PET-OMat-S (machine-learned potential) run on Rh4Co5 (No. 139) finished: volume = 12.4 Å³ per atom
HLE16 run on PbHgS2 (No. 11) finished: mean electron effective mass = 0.25 electron masses
PBEsol+D3(BJ) run on Ga4Al4P5As3 (No. 25) finished: calculated band gap = 1.29 eV
HSE06+D3 run on Bi3SbSe2Te4 (No. 6), -2% biaxial strain in the (010) plane finished: calculated smallest direct gap = 0.396 eV
r²SCAN run on Ta3N5 (Cmcm), +4.5% shear strain between [001] and [010] finished: calculated band gap = 1.57 eV
MACE-MPA-0 (machine-learned potential) run on NaScTe2 (R-3m), on the lattice of NaLuTe2 finished: bulk modulus = 23 GPa
HSE06 run on BaYCu2Ge2 (No. 164) finished: density of states within about 0.2 eV of the Fermi level = 0.347 states/eV per atom
PBEsol run on Hf2Ti2Si3 (No. 12) finished: calculated band gap = 0.00 eV
PBEsol run on CoAgCu3 (No. 160), -1% biaxial strain in the (0001) plane finished: volume = 12.2 Å³ per atom
rSCAN run on C15 Mg2Gd (remark: doubtful: it includes the strain energy of another functional's geometry) finished: formation energy = -0.10 eV per atom
PET-OMat-S (machine-learned potential) run on MgCuSn2 (No. 63) finished: lowest optical phonon at the zone centre (negative if imaginary) = 51.07 cm⁻¹
WC run on HfNiGe2 (No. 31), +3% biaxial strain in the (100) plane, other dimensions held finished: density of states within about 0.2 eV of the Fermi level = 0.465 states/eV per atom
DD-r2SCANH run on Sr3HfTiMnO9 (No. 156) finished: net magnetic moment = 0.20 μB per atom
HSE06 run on TaCo7 (No. 225) (remark: doubtful: it includes the strain energy of another functional's geometry) finished: formation energy = -0.15 eV per atom
TM run on Ti3Fe4Ga (P4/mmm), +4.5% biaxial strain in the (001) plane finished: reflectance at 589 nm = 57.83 %, refractive index at 589 nm = 4.721, extinction coefficient at 589 nm = 3.471, refractive index at 193 nm = 1.200, extinction coefficient at 193 nm = 2.215
MEAM (force field) run on Mn2Fe5Ni (No. 44) finished: volume = 11.8 Å³ per atom
HSE06 run on BaHgSi (No. 194) finished: density of states within about 0.2 eV of the Fermi level = 0.155 states/eV per atom
r²SCAN run on WIrO4 (No. 65), +1% biaxial strain in the (100) plane, other dimensions held finished: mean distance to the nearest neighbour = 1.980 Å, shortest distance from W to its first shell of neighbours = 1.927 Å, longest distance from W to its first shell of neighbours = 2.027 Å
PBEsol+DMFT run on Pt4TiSSe9 (No. 156) finished: largest lasting moment of a d shell in the paramagnet = 0.201 μB, largest instantaneous moment of a d shell = 1.444 μB, mass enhancement of the quasiparticles = 1.157
HLE17 run on Y2Al3GaN6 (No. 99), at 5 GPa finished: density of states within about 0.4 eV of the Fermi level = 0.054 states/eV per atom
AFQMC run on InSiGe2C3N (No. 6) finished: cohesive energy = 5.253 eV/atom
LDA run on Ti2SiGe3 (No. 5) (remark: doubtful: it includes the strain energy of another functional's geometry) finished: formation energy = -0.54 eV per atom
r²SCAN run on Ba4In (No. 87) finished: elastic constant C33 = 26.99 GPa, elastic constant C44 = 8.92 GPa, Poisson's ratio (Hill average) = 0.260, longitudinal speed of sound in a polycrystal = 2.195 km/s, transverse speed of sound in a polycrystal = 1.251 km/s, elastic Debye temperature = 109.1 K
GFN1-xTB (tight binding) run on Ga2SiO5 (No. 62), at 6 GPa finished: volume = 11.5 Å³ per atom